Task: estimate the HSE06 result for a lead dopant on an indium site (Pb_In) (site 2 of 7) in rhombohedral In7P6As in R3m, rhombohedral (substituted fraction x = 1/21) (remark: doubtful).
Answer: computed widest gap near the Fermi level 0.424 eV, net spin moment of the cell 0.500 μB and largest spin moment on one atom 0.058 μB

Task: estimate the r2SCAN result for cubic intermetallic Fe12CoNi3 in Pm-3m, cubic.
Answer: volume 11.5 Å³/atom

Q: What does MACE-MPA-0+D3(BJ) (machine-learned potential) give for a carbon dopant on an arsenic site (C_As) in orthorhombic Ga3Al3As2Sb4 in Pmm2, orthorhombic (substituted fraction x = 1/8)?
A: The substitution energy is 2.12 eV.

Q: What does HSE06 give for the (100) surface of K2CaBr4 in C2/m (12.2 Å film)?
A: The surface energy is 0.13 J/m2.